Calculated properties

CaSO4 in F-43m, (110) surface, 12.0 Å film; HSE06@PBE; CBM depth below vacuum: 2.11 eV
(100)-oriented monoclinic Al4N3F3 surface in C2, monoclinic, 12.2 Å film; PBE0@PBE; CBM depth below vacuum: 2.46 eV
(11-20)-oriented rhombohedral ordered In0.5Al0.5P0.5Sb0.5 surface in R3m, rhombohedral, 6.5 Å film; r2SCAN; CBM depth below vacuum: 4.64 eV
(110)-oriented tetragonal MgSnS2 surface in P4/mmm, tetragonal, 5.6 Å film; LDA; CBM depth below vacuum: 3.53 eV
(0001)-oriented Te-I surface, 6.0 Å film; HSE06; CBM depth below vacuum: 4.71 eV [observed: Te (P3121): electron affinity = 4.6 eV]
rhombohedral SnZnSe2 in R3m, rhombohedral, 2D sheet, 2 layers; PBE+D3 (remark: doubtful); CBM depth below vacuum: 5.68 eV
(11-20)-oriented trigonal InGaAlSb3 surface in P3m1, trigonal, 4.4 Å film; PBEsol; CBM depth below vacuum: 3.82 eV
(010)-oriented orthorhombic ordered Mg0.8Zn0.2O surface in Immm, orthorhombic, 4.2 Å film; LDA; CBM depth below vacuum: 2.27 eV
(010)-oriented monoclinic HgZn5Te6 surface in Cm, monoclinic, 13.0 Å film; r2SCAN; CBM depth below vacuum: 3.64 eV
PbBi2Te4, 2D sheet; PBE; CBM depth below vacuum: 4.44 eV
monoclinic ZrO2 in P21/c, (010) surface, 5.2 Å film; PBE; CBM depth below vacuum: 1.74 eV [observed: ZrO2 (phase not stated): electron affinity = 2.4 eV]
(110)-oriented monoclinic ordered PbS0.4Se0.6 surface in C2/m, monoclinic, 12.3 Å film; PBE; CBM depth below vacuum: 3.85 eV
SnSiO4 in Cmmm, (010) surface, 6.5 Å film; r²SCAN+rVV10; CBM depth below vacuum: 5.90 eV
(001)-oriented cubic V4GaS8 surface in F-43m, cubic, 4.9 Å film; r2SCAN (remark: doubtful); CBM depth below vacuum: 5.05 eV
(11-20)-oriented rhombohedral Al2O3 surface in R3m, rhombohedral, 7.6 Å film; PBEsol; CBM depth below vacuum: 3.52 eV [observed: Al2O3 (amorphous): electron affinity = 3 eV]
Bi2Sb2SeTe5 in Cm, (010) surface, 8.6 Å film; PBEsol; CBM depth below vacuum: 4.18 eV